Cd2ZnBr6 (P-31m)
functional: r²SCAN
formation energy: -1.0 eV/atom

Pb2GeTa4O13 (P21)
functional: r²SCAN
formation energy: -2.6 eV/atom